| crystal | space group | system | functional | remark | result | observed |
|---|---|---|---|---|---|---|
| Bi15 Nd1 O1 Sb1 Se10(001) slab | No. 6 | - | r2SCAN meta-GGA | - | r2SCAN molecular adsorption energy of H2O -0.92 eV | - |
| bixbyite Nd2O3 | - | - | r2SCAN meta-GGA | 4f moments left out | total magnetic moment per atom 0.0 μB/atom | - |
| Ac1 As2 Ni2(116) slab | No. 139 | spin-restricted | r2SCAN meta-GGA | - | E_vac − EF 3.6 eV | - |
| MoRe7Al4 | Cm | - | r2SCAN meta-GGA | - | crystallographic density Dx 14.55 g/cm³; energy above the convex hull of competing phases 12 meV atom⁻¹; cohesion energy 6.36 eV atom⁻¹; D(EF) 0.44 per eV per atom | - |
| Al1 Ca1 Gd1 O4 | No. 107 | - | HSE06 hybrid DFT | - | computed Eg 5.0 eV | Al1 Ca1 Gd1 O4 (I4/mmm): band gap = 4.5 eV (single crystal) |
| Al1 Cu1 Mg1 Rb2 Te4 | No. 21 | - | r2SCAN+rVV10 | with spin-orbit coupling | energy above the convex hull of competing phases 31 meV atom⁻¹ | - |
| Al7 Fe1 Nb8 O32 | No. 6 | - | r2SCAN meta-GGA | - | V/N 12 Å3/atom | - |
| Sc4Mg3Si2 | P2/m | - | r2SCAN meta-GGA | the magnetic order is undecided | highest magnetic moment on any atom 0.06 μ_B; magnetic polarization J 0.01 T; abs((N_↑ − N_↓)/(N_↑ + N_↓)) at EF 2 % | - |